PBEsol predicts that the (110) surface of MnRhCoZn (space group F-43m) (4.1 Å film) has a work function Φ of 4.60 eV. r2SCAN predicts that a (1 1 0)-oriented orthorhombic SSe2Sn2Te surface (space group Imm2, #44) (10.9 Å thick layer) has a work function Φ of 4.88 eV. HSE06 predicts that a (0 1 0)-oriented monoclinic Mo4TaW2 surface (space group Cm, #8) (4.7 Å thick layer) has a work function Φ of 3.67 eV. PBEsol gives a (11-20)-oriented rhombohedral CuIrSrZn surface (space group R3m, #160) (4.3 Å thick layer) a work function Φ of 3.81 eV. r2SCAN predicts that a (1 0 0)-oriented monoclinic CrP2 surface (space group C2/m, #12) (10.6 Å thick layer) has a work function Φ of 4.68 eV. r²SCAN+SOC predicts that the (001) surface of CrB-type SrGe (space group Cmcm) (18.6 Å film) has a work function Φ of 2.74 eV. r2SCAN predicts that the (100) surface of LaAu2Ag2 (space group I4/mmm) (4.0 Å film) has a work function Φ of 4.01 eV. r2SCAN gives a sheet of monoclinic MoSe8Ti2Zr (space group C2/m, #12) (2-layer-thick film) a work function Φ of 5.59 eV. r2SCAN predicts that a (0 0 1)-oriented tetragonal AgBiSr surface (space group P4/nmm, #129) (22.5 Å thick layer) has a work function Φ of 2.38 eV. r2SCAN gives a (1 0 1)-oriented tetragonal Ge2Hf3 surface (space group P4/mbm, #127) (4.9 Å thick layer) a work function Φ of 4.18 eV. r2SCAN gives a (1 1 0)-oriented tetragonal Ag2Cu7 surface (space group I4/mmm, #139) (7.7 Å thick layer) a work function Φ of 4.50 eV. PBEsol gives the (110) surface of BaPdCuGa2 (space group P4/nmm) (8.7 Å film) a work function Φ of 3.33 eV. PBEsol predicts that a (0 1 0)-oriented monoclinic GeLa6Se5 surface (space group C2/m, #12) (12.8 Å thick layer) has a work function Φ of 2.58 eV. HSE06 gives a (0 0 1)-oriented tetragonal AlAu surface (space group P4/nmm, #129) (10.5 Å thick layer) (remark: doubtful) a work function Φ of 4.16 eV. PBEsol predicts that a (1 1 0)-oriented tetragonal C2Hf4N3Zr surface (space group I4mm, #107) (6.8 Å thick layer) has a work function Φ of 2.78 eV. HSE06 predicts that a (0 0 1)-oriented orthorhombic Ir6Mg5Ti surface (space group Immm, #71) (19.5 Å thick layer) has a work function Φ of 4.13 eV.